Relaxed structures from a DFT study of interstitial H near the interface of Si3N4 on GaN(1-100)

They can include metastable forms and reference structures, such as a clean host or a free molecule. Learned potentials proposed many of the starting structures, and made any amorphous part.

A periodic cell (Ga160H37N300Si100, net moment 1 μB), relaxed in HSE06:
597
Lattice="12.7344 10.3688 0 -12.7344 10.3688 0 -0.7444 -0.0573 24.4299" pbc="T T T"
Ga -8.049 12.791 0.444
Ga 4.688 12.8 0.449
Ga -1.794 2.44 0.521
N 4.586 4.469 0.481
Ga -1.797 12.819 0.524
Ga -4.951 12.969 0.45
Ga 7.789 12.969 0.45
N 4.56 14.846 0.527
N -11.307 9.613 0.615
N 1.426 9.627 0.611
Ga 1.465 2.534 0.652
N -1.929 4.457 0.706
N -5.042 4.614 0.693
N 1.291 4.594 0.661
N -1.897 9.704 0.682
N 10.847 9.696 0.692
Ga 1.467 12.91 0.653
N -5.041 14.984 0.695
N 1.295 14.956 0.696
N 4.74 9.703 0.849
N -1.906 14.835 0.751
Ga -1.911 7.74 0.91
Ga 1.276 7.704 0.888
Ga -8.182 7.755 0.93
Ga 4.564 7.763 0.91
N -8.001 9.694 0.854
Ga -1.897 18.1 0.931
Ga 1.28 18.061 0.91
Ga -5.025 7.718 0.961
Ga 7.717 7.717 0.963
N -4.969 9.657 0.978
N 7.773 9.656 0.98
Ga 2.991 5.153 1.473
Ga 12.544 10.341 1.52
Ga -0.198 10.355 1.504
N -3.398 12.326 1.54
N -0.192 12.306 1.547
N 9.342 12.324 1.544
N -0.187 1.926 1.554
Ga -0.327 5.161 1.61
Ga -9.705 10.343 1.636
Ga 3.034 10.36 1.623
N -9.644 12.3 1.594
N 3.097 12.316 1.592
N -6.484 12.366 1.579
N 6.257 12.366 1.577
Ga 2.955 15.51 1.578
Ga -3.454 5.142 1.732
Ga 6.104 5.132 1.683
N 2.918 7.103 1.72
Ga -3.384 10.389 1.732
Ga 9.358 10.385 1.737
Ga -3.456 15.512 1.738
Ga -0.29 15.519 1.693
Ga 6.106 15.502 1.683
N -6.633 7.068 1.838
N -0.327 7.12 1.818
N 6.102 7.069 1.833
Ga -6.516 10.428 1.794
Ga 6.225 10.43 1.791
N -0.317 17.479 1.849
N 2.914 17.461 1.755
N -3.452 7.082 1.871
N -3.45 17.451 1.879
N 3.034 4.524 3.306
Ga -0.205 2.558 3.435
Ga 3.02 2.575 3.438
N -0.282 4.507 3.412
N -0.221 9.754 3.405
Ga -3.4 12.931 3.443
Ga -0.213 12.913 3.432
Ga 3.024 12.931 3.444
Ga 9.347 12.933 3.446
N 2.971 14.886 3.441
N -0.203 20.097 3.426
N -3.42 4.505 3.547
Ga 2.962 7.783 3.531
N -9.761 9.708 3.476
N -3.382 9.72 3.549
N 2.99 9.734 3.458
Ga -6.558 12.949 3.457
Ga 6.187 12.946 3.454
N -6.609 14.888 3.513
N -3.43 14.871 3.546
N -0.241 14.865 3.511
N 6.132 14.884 3.508
Ga -6.606 7.754 3.62
Ga -3.425 7.755 3.643
Ga -0.281 7.806 3.582
Ga 6.132 7.755 3.617
Ga 9.314 7.756 3.649
N -6.571 9.719 3.587
N 6.172 9.72 3.584
N 9.361 9.72 3.554
Ga -0.254 18.134 3.622
Ga 2.937 18.11 3.572
Ga 1.391 5.258 4.069
N -1.788 1.936 4.397
N 1.402 1.961 4.406
Ga 4.516 5.165 4.422
N 1.351 7.189 4.403
Ga 1.376 10.345 4.373
Ga -11.356 10.359 4.39
Ga -8.185 10.354 4.444
Ga -1.779 10.36 4.421
Ga 4.56 10.361 4.44
Ga 10.967 10.352 4.427
N -8.15 12.309 4.413
N -4.977 12.306 4.41
N -1.802 12.306 4.391
N 1.4 12.302 4.366
N 4.596 12.31 4.409
N 7.767 12.306 4.411
Ga 1.372 15.51 4.404
Ga 4.537 15.524 4.429
Ga -5.012 5.156 4.46
Ga -1.804 5.154 4.455
N -8.211 7.108 4.494
N -5.021 7.108 4.527
N -1.827 7.109 4.524
N 4.518 7.119 4.485
N 7.713 7.109 4.527
Ga -4.974 10.357 4.47
Ga 7.767 10.357 4.471
Ga -5.02 15.525 4.462
Ga -1.824 15.511 4.46
N -1.83 17.467 4.532
N 1.354 17.47 4.483
H 1.422 4.699 5.779
N -11.358 9.702 6.239
N 1.376 9.684 6.22
Ga 1.387 12.926 6.232
Ga -1.795 2.545 6.268
Ga 1.388 2.457 6.323
N -5.009 4.513 6.291
N -1.81 4.501 6.301
N 4.538 4.519 6.277
Ga -8.189 7.744 6.319
Ga -5.01 7.748 6.343
Ga -1.824 7.737 6.339
Ga 1.364 7.71 6.275
Ga 4.537 7.749 6.314
Ga 7.719 7.748 6.343
N -8.181 9.698 6.268
N -4.979 9.703 6.284
N -1.781 9.697 6.258
N 4.544 9.707 6.266
N 7.751 9.704 6.285
N 10.945 9.688 6.263
Ga -8.165 12.931 6.27
Ga -4.984 12.934 6.27
Ga -1.798 12.923 6.258
Ga 4.573 12.939 6.262
Ga 7.751 12.934 6.271
N -5.011 14.882 6.292
N -1.821 14.873 6.296
N 1.382 14.88 6.254
N 4.553 14.891 6.272
Ga -1.83 18.1 6.345
Ga 1.364 18.107 6.306
N 1.379 4.341 6.764
N -0.227 1.872 7.226
Ga -3.424 5.136 7.229
N -6.604 7.109 7.246
N -3.423 7.091 7.245
N -0.223 7.078 7.221
N 2.949 7.095 7.225
N 6.122 7.111 7.243
Ga -9.768 10.314 7.195
Ga -3.378 10.335 7.173
Ga -0.189 10.324 7.183
Ga 2.947 10.339 7.172
Ga 9.352 10.334 7.178
Ga -6.583 10.352 7.168
Ga 6.147 10.352 7.166
N -9.727 12.256 7.224
N -6.574 12.308 7.213
N -3.387 12.29 7.193
N -0.195 12.281 7.184
N 2.973 12.297 7.182
N 6.156 12.308 7.209
N 9.344 12.29 7.199
Ga -6.594 15.524 7.225
Ga -3.421 15.506 7.227
Ga -0.213 15.5 7.196
Ga 2.965 15.52 7.205
Ga 6.139 15.524 7.224
N -3.43 17.459 7.248
N -0.224 17.458 7.223
N 2.952 17.475 7.225
Ga -0.208 20.669 7.207
Ga -0.28 5.13 7.322
Ga 3.032 5.149 7.335
Ga -0.241 7.721 9.05
N -9.772 9.693 9.027
N -6.581 9.719 8.978
N -3.388 9.677 8.983
N -0.181 9.676 9.023
N 2.959 9.707 9.008
N 6.151 9.721 8.976
N 9.344 9.675 8.987
Ga -3.386 12.915 9.05
Ga -0.19 12.896 9.047
Ga 2.981 12.945 9.031
N -0.209 14.849 9.031
N -0.184 20.033 9.043
Ga -3.39 2.546 9.058
Ga -0.202 2.524 9.081
N -3.447 4.496 9.072
N -0.251 4.474 9.136
Ga -9.782 7.741 9.054
Ga -3.449 7.722 9.079
Ga -6.602 7.762 9.078
Ga 2.95 7.752 9.053
Ga 6.132 7.765 9.077
Ga -9.741 12.94 9.064
Ga -6.569 12.956 9.073
Ga 6.162 12.955 9.067
N -6.584 14.901 9.068
N -3.437 14.863 9.065
N 2.983 14.894 9.051
N 6.143 14.899 9.062
Ga -3.449 18.089 9.08
Ga -0.242 18.08 9.052
N 3.025 4.52 9.158
N -1.848 7.047 9.948
Ga -4.976 10.346 9.874
Ga -1.798 10.284 9.909
Ga 7.755 10.346 9.876
Ga 10.931 10.279 9.922
Ga -8.163 10.392 9.88
Ga 4.566 10.396 9.871
N -1.845 17.408 9.944
N -1.798 1.864 9.992
N 1.419 1.9 10.008
Ga -5.032 5.149 10.049
Ga -1.855 5.093 10.003
Ga 1.377 5.119 9.999
N -8.198 7.119 9.987
N -5.041 7.101 10.04
N 1.351 7.084 9.952
N 4.538 7.127 9.991
N 7.694 7.102 10.04
Ga -11.337 10.312 10.002
Ga 1.398 10.317 9.992
N -1.784 12.24 9.969
N -8.167 12.348 10.028
N -4.969 12.309 9.999
N 1.418 12.272 9.992
N 7.758 12.309 10.001
N 4.552 12.355 10.007
Ga -5.017 15.519 10.046
Ga -1.821 15.455 9.951
Ga 1.378 15.491 9.964
Ga 4.575 15.536 10.016
N 1.352 17.45 9.953
Ga 4.607 5.174 10.068
N -4.973 9.679 11.64
N 7.758 9.68 11.642
N 4.614 9.778 11.644
N -1.786 9.585 11.691
N 10.944 9.578 11.701
N -8.118 9.771 11.65
Ga -1.768 2.451 11.846
N -1.853 4.393 11.794
N 1.404 4.461 11.818
Ga -1.904 7.644 11.771
Ga 1.295 7.729 11.758
Ga -8.248 7.816 11.788
Ga 4.487 7.823 11.791
Ga -1.758 12.821 11.828
Ga 1.459 12.886 11.838
N -1.831 14.763 11.754
N 1.406 14.83 11.787
Ga -1.902 18.005 11.768
Ga 1.297 18.097 11.758
Ga 1.458 2.517 11.853
N -5.082 4.544 11.913
N 4.627 4.612 11.922
Ga -5.082 7.757 11.899
Ga 7.652 7.758 11.899
N -11.302 9.685 11.864
N 1.433 9.687 11.855
Ga -8.16 13.033 11.891
Ga -4.933 12.96 11.862
Ga 4.564 13.034 11.873
Ga 7.795 12.959 11.865
N -5.071 14.912 11.909
N 4.607 14.98 11.883
Ga -6.506 10.408 12.547
Ga 6.225 10.411 12.547
N -0.304 6.958 12.639
Ga -3.374 10.143 12.622
Ga 9.356 10.14 12.629
N 6.17 12.331 12.65
N -0.3 17.324 12.637
Ga -0.242 4.956 12.726
N 2.855 7.096 12.707
Ga -0.228 10.243 12.749
N -6.551 12.328 12.657
Ga -0.234 15.325 12.71
N 2.856 17.463 12.707
N -0.099 1.846 12.764
Ga -3.417 4.955 12.813
Ga 2.947 5.162 12.78
N -3.468 6.939 12.773
Ga -12.964 10.24 12.758
Ga -9.595 10.328 12.772
Ga 3.137 10.33 12.768
N -3.349 12.102 12.79
N 9.374 12.099 12.802
N -0.095 12.217 12.754
Ga -3.399 15.323 12.79
Ga 2.943 15.53 12.763
N -3.464 17.306 12.769
N -6.733 7.365 12.937
N 6.004 7.369 12.94
Ga -6.619 5.296 13.045
N -9.698 12.292 12.991
N 3.032 12.293 12.982
Ga 6.13 5.297 13.061
H -6.554 12.501 13.662
H 6.16 12.508 13.654
N -8.889 9.158 14.142
N 3.845 9.16 14.137
H -0.765 9.87 14.14
H -0.769 20.238 14.149
Si -10.061 7.975 14.23
Si 2.673 7.977 14.23
N -3.768 9.197 14.207
N 8.959 9.192 14.212
Si -0.299 7.42 14.305
Si -0.296 17.785 14.302
N -3.447 3.874 14.388
N -0.317 4.039 14.365
N 3.168 4.346 14.43
Si -3.459 7.541 14.449
Si -7.277 8.548 14.354
Si 5.458 8.55 14.355
N -6.36 9.963 14.371
N 6.371 9.967 14.374
N -3.433 14.248 14.373
N -0.312 14.412 14.353
N 3.17 14.714 14.415
Si -3.457 17.906 14.445
Si -3.158 2.186 14.52
Si -0.109 2.38 14.47
Si -3.151 12.559 14.51
Si -0.105 12.752 14.46
N 1.06 8.445 14.615
N 1.06 18.812 14.615
Si -9.824 13.031 14.658
Si 2.909 13.033 14.651
N -1.855 7.506 14.967
N -6.711 15.365 15.004
N 6.015 15.366 14.994
N -1.852 17.874 14.962
N -1.571 1.77 15.129
N -1.566 12.143 15.121
Si -4.855 10.039 15.185
Si 7.875 10.037 15.191
N 1.399 2.146 15.402
N 0.284 6.288 15.429
N 1.399 12.518 15.396
N 0.287 16.656 15.428
Si 4.478 4.422 15.534
N -4.315 6.317 15.495
H -1.561 11.223 15.543
H 11.168 11.218 15.548
Si 4.473 14.793 15.528
N -4.312 16.687 15.49
N -4.149 11.596 15.625
N 8.582 11.592 15.636
N 2.876 7.147 15.693
N 2.876 17.515 15.694
N -7.159 7.575 15.756
N 5.575 7.574 15.754
N -8.463 13.022 15.811
N 4.264 13.025 15.81
Si -3.561 4.679 15.869
Si -0.367 4.825 15.858
H -1.797 7.27 15.95
Si -3.557 15.05 15.856
Si -0.365 15.193 15.852
H -1.795 17.645 15.946
Si -5.979 6.304 16.034
Si 6.761 6.309 16.037
Si 1.275 7.447 16.097
Si 1.274 17.816 16.097
N -1.963 4.855 16.521
N -5.038 9.042 16.543
H -5.411 13.893 16.47
H 7.319 13.89 16.488
N -1.961 15.224 16.515
N 7.688 9.041 16.551
Si -8.539 7.118 16.695
Si 4.196 7.117 16.693
H -6.011 8.785 16.674
H 6.714 8.791 16.685
N -4.484 3.555 16.898
N -10.514 10.479 16.904
N 2.221 10.484 16.901
N -4.48 13.926 16.882
N 4.264 5.376 16.99
N 4.262 15.744 16.988
Si 1.614 1.756 17.143
H 1.572 4.869 17.122
Si 1.612 12.13 17.14
H 1.572 15.238 17.121
N 0.634 4.503 17.239
N 0.635 14.87 17.236
Si -4.085 12.249 17.292
Si 8.649 12.246 17.301
Si -8.316 12.611 17.474
Si 4.412 12.615 17.474
N 0.792 8.027 17.57
H -2.831 9.779 17.595
H 9.9 9.777 17.596
N 0.789 18.393 17.571
N -6.128 6.258 17.893
N 6.613 6.261 17.891
Si -4.21 9.468 17.949
Si -11.702 9.723 17.862
Si 1.033 9.727 17.859
N -0.696 9.95 17.944
N -0.696 20.317 17.947
Si 8.522 9.467 17.955
N -7.959 10.974 18.034
N 4.774 10.978 18.032
Si -1.869 5.342 18.13
N -8.895 8.104 18.079
N 3.841 8.106 18.076
Si -9.311 9.847 18.103
Si 3.424 9.85 18.1
N -9.892 12.891 18.139
N 2.837 12.897 18.141
Si -1.875 15.711 18.125
Si 5.377 5.094 18.246
N -7.112 13.661 18.231
N 5.613 13.663 18.235
N 0.234 1.997 18.274
N -2.637 2.112 18.282
N -1.828 7.036 18.309
N -5.003 11.037 18.297
N 7.732 11.036 18.305
N 0.232 12.369 18.271
N -2.639 12.482 18.277
Si 5.368 15.463 18.251
N -1.832 17.404 18.312
Si -0.655 8.217 18.47
Si -0.657 18.583 18.472
Si -1.238 1.048 18.712
Si 0.367 3.697 18.726
Si -1.238 11.42 18.708
Si 0.363 14.069 18.725
H 2.344 6.191 18.865
H 2.336 16.561 18.86
N -3.399 5.134 18.978
N -4.281 8.075 18.957
N 8.454 8.076 18.966
Si -6.53 10.646 19.024
Si 6.202 10.65 19.025
N -3.404 15.502 18.974
N -1.162 4.216 19.243
N -10.649 9.849 19.241
N 2.086 9.854 19.238
N -1.166 14.587 19.239
Si -5.883 7.508 19.271
Si 6.849 7.511 19.275
Si -2.777 3.518 19.409
Si -3.201 6.843 19.385
Si 3.427 7.007 19.408
N -6.698 9.007 19.4
N 6.034 9.011 19.398
Si -2.779 13.887 19.406
Si -3.203 17.209 19.393
Si 3.419 17.373 19.41
N 4.78 5.867 19.701
N 4.768 16.232 19.707
Si 2.757 2.891 19.856
N 1.571 4.175 19.906
H -5.235 4.353 19.884
Si -6.937 13.14 19.898
Si 5.785 13.145 19.901
Si 2.75 13.265 19.86
N 1.56 14.547 19.916
H -5.224 14.722 19.886
N -0.148 8.375 20.078
H -7.394 8.935 20.136
H 5.34 8.939 20.137
N -0.149 18.739 20.08
N -1.686 10.836 20.361
N 11.044 10.828 20.364
Si -11.255 8.929 20.52
Si 1.482 8.932 20.516
N -6.716 11.547 20.506
N 6.01 11.551 20.507
N -8.419 13.642 20.49
N 4.305 13.648 20.497
N -5.778 14.214 20.578
N 6.946 14.216 20.578
N -9.917 7.834 20.81
N 2.824 7.842 20.806
N -3.293 2.83 20.93
H -0.674 3.352 20.948
N -3.291 13.201 20.927
N -2.759 6.902 21.001
N -5.853 7.232 21.001
N 6.879 7.239 21.004
N -10.625 12.189 20.997
N 2.106 12.192 21.001
H -0.672 13.731 20.951
N -2.764 17.258 21.011
Si 4.791 4.802 21.095
Si 4.776 15.177 21.109
H -2.046 6.2 21.214
Si -0.863 9.514 21.165
H -2.055 16.553 21.221
Si -0.865 19.878 21.168
H -5.739 6.274 21.291
H 6.934 6.279 21.3
H -9.976 11.512 21.369
H 2.765 11.528 21.381
Si 1.758 4.983 21.452
Si 1.745 15.356 21.464
Si -2.123 1.709 21.555
N -0.648 2.538 21.551
Si -2.119 12.085 21.553
N -0.644 12.916 21.552
N -12.044 9.781 21.809
N 0.693 9.78 21.808
N 3.36 5.219 21.86
Si -4.715 13.608 21.875
Si 8.012 13.609 21.868
N 3.346 15.597 21.873
Si 0.948 2.324 22.142
Si 0.949 12.7 22.147
N 1.17 6.391 22.345
Si -6.85 11.384 22.295
Si 5.885 11.389 22.296
Si -2.963 7.841 22.376
Si -5.802 8.273 22.438
Si 6.936 8.276 22.443
N 1.158 16.763 22.36
Si -2.96 18.198 22.388
H -1.179 3.922 22.451
Si 2.624 7.457 22.493
N -1.767 9.071 22.524
H -1.169 14.285 22.471
Si 2.619 17.818 22.499
N -1.762 19.428 22.53
N 1.206 3.924 22.64
N -4.229 9.043 22.64
N 8.512 9.037 22.648
N -6.996 9.594 22.668
N 5.743 9.6 22.671
N 1.21 14.295 22.661
N -7.138 15.236 22.659
N 5.572 15.224 22.681
N -4.303 4.619 22.831
N -1.292 4.868 22.835
N -5.623 12.481 22.905
N 7.114 12.483 22.904
N -4.284 14.973 22.856
N -1.283 15.226 22.865
N -10.049 9.184 23.103
N 2.687 9.187 23.105
N -2.605 11.7 23.191
N 10.132 11.69 23.194
N -8.306 11.625 23.301
N 4.428 11.634 23.299
Si 0.324 5.204 23.397
Si 4.094 5.305 23.403
Si -2.91 10.032 23.378
Si 9.832 10.021 23.386
Si -11.52 10.083 23.382
Si 1.215 10.089 23.38
Si 0.329 15.573 23.429
Si 4.068 15.668 23.429
Si -2.8 5.169 23.546
Si -5.749 5.341 23.516
Si -8.552 9.924 23.529
Si 4.185 9.933 23.527
Si -5.734 15.71 23.518
N 1.019 1.393 23.555
N -5.849 7.038 23.644
N 6.893 7.037 23.646
N 1.019 11.766 23.556
Si -2.783 15.532 23.581
N -2.86 6.829 23.718
N -8.995 6.93 23.681
N 3.755 6.933 23.662
N -2.851 17.194 23.735
H 0.008 6.839 24.055
H 0.005 17.19 24.084
H -5.775 9.854 24.424
H 6.971 9.855 24.425
